{"formula": "gaseous PCl2(NEtMe)⁻", "case": "doublet, anion of: dichloro(ethylmethylamino)phosphine", "xc": "ωB97X-D3(BJ)", "ZPE [eV]": 3.086}
{"formula": "gaseous SbS", "case": "name: antimony monosulfide", "xc": "binary-encounter-Bethe (BEB) theory on Hartree-Fock orbitals with an ωB97M-V threshold", "remark": "not checked against measurements", "Maxwellian electron-impact ionization rate coefficient at Te = 2 eV [m³/s]": 7.3e-16, "Maxwellian electron-impact ionization rate coefficient at Te = 3 eV [m³/s]": 4.3e-15, "Maxwellian electron-impact ionization rate coefficient at Te = 5 eV [m³/s]": 2.1e-14, "Maxwellian electron-impact ionization rate coefficient at Te = 10 eV [m³/s]": 8.4e-14}
{"formula": "disordered RuO2 layer on Ru(0001), with 3.8 OH per nm² (a model of ruthenium's native oxide)", "case": "reaction Hf(NMe2)4 → C8H23HfN4* + H* (by C-H scission; Hf(NMe2)4 = tetrakis(dimethylamido)hafnium) at a full inhibitor layer of aniline (bound by aniline + OH* → C6H6N* + H2O; 3.8 per nm²), 1.57 nm² cell, gas at 10 Pa", "xc": "transition-state theory on r2SCAN+rVV10", "remark": "not checked against measurements; an unconfirmed saddle; one patch of a glass that a learned potential made; with estimated vibrations", "log10 of the first-order pre-exponential factor for reaction of the adsorbed species in s⁻¹ at 250 °C": 10.0}
{"formula": "α-cristobalite SiO2(101) slab bearing 4.9 single silanols (≡Si-OH) per square nanometer of surface", "case": "band of the O-H stretch of weakly hydrogen-bonded OH bonded to Si (the higher in wavenumber of 2 such; one mode per cell) at the reacting site before the step O-HfCl3* + NH3 → O-HfCl2(NH2)* + HCl (earlier: HfCl4 binds at O-H and loses Cl as HCl), 1.6 nm² cell", "xc": "r2SCAN+rVV10", "remark": "such values missed their lab check in r2SCAN+rVV10", "ω_harm [cm^-1]": 3783, "harmonic wavenumber ν̃ of the deuterated analogue (D instead of H) [cm^-1]": 2756}
{"formula": "reaction PtSi(s) + Pt(MeCp)(CH3)3(g) → Pt2Si(s) + 5 C(s) + 4 CH4(g)", "xc": "RPBE//rev-vdW-DF2", "remark": "this method missed its lab check, putting depositions too far uphill", "ΔE_rxn (electronic) [eV]": -5.17, "ΔG_rxn (200 °C, each gas at 1 bar) [eV]": -6.81, "ΔG_rxn (300 °C, each gas at 1 bar) [eV]": -7.12, "ΔG_rxn (400 °C, each gas at 1 bar) [eV]": -7.41}
{"formula": "amorphous In-Ga-Zn oxide (In:Ga:Zn = 4:2:3)", "case": "defect-free, quenched sample 1", "xc": "HSE06 ΔSCF on r2SCAN geometries", "remark": "such values missed their lab check; a learned potential made the glass", "Δ(ΔBE) vs. crystalline In2O3 (mean O 1s BE minus mean In 3d BE) [eV]": -0.04, "change in mean [BE(O 1s) − BE(Ga 2p)] vs. crystalline β-Ga2O3 [eV]": -0.38, "Δ(ΔBE) vs. crystalline ZnO (mean O 1s BE minus mean Zn 2p BE) [eV]": -0.25}
{"formula": "clean InN (10-10)", "case": "reaction NH3(g) → NH2* + H* (dissociative adsorption; NH2 goes to the In atom and H to the N atom) at two bonded surface atoms (bare In and bare N), 1.61 nm² cell", "xc": "rev-vdW-DF2//r2SCAN+rVV10", "remark": "not checked against measurements", "energy of adsorption before reaction, with negative values for bound states [eV]": -1.33, "reaction energy with the separated reactants as the zero of energy, to the product [eV]": -2.08}
{"formula": "pseudomorphic Al0.25Ga0.75N on GaN(0001)", "case": "Ga atom (bonded to 4 N at 1.89 to 2.33 Å and 1 H at 1.94 Å; bonded to the added H; 1.7 Å into the Al0.25Ga0.75N from the interface at the N face (000-1) of GaN) at interstitial H (charge +1; 0.2 Å into the GaN from the interface at the N face (000-1) of GaN) in a stack", "xc": "r2SCAN ΔSCF on HSE06 geometries", "remark": "atoms' shifts narrowly missed their lab check; one small model of the interface; the alloy is an ordered stand-in", "Ga 2p chemical shift relative to the same atom in the absence of the defect [eV]": 1.10}